{"compound": "α-cristobalite SiO2(101) with 4.9 single silanols per nm²", "system": "reaction O-H* + Hf(NEtMe)4 → O-Hf(NEtMe)3* + HNEtMe (first ligand exchange), 1.63 nm² cell", "method": "r²SCAN+rVV10", "Bader atomic charge Q(O) of the reacting atom in the transition-state structure [e]": -1.53, "Bader atomic charge Q(H) of the reacting atom in the transition-state structure [e]": 0.59, "Bader atomic charge Q(Hf) of the reacting atom in the transition-state structure [e]": 2.42, "Bader atomic charge Q(N) of the reacting atom in the transition-state structure [e]": -1.26}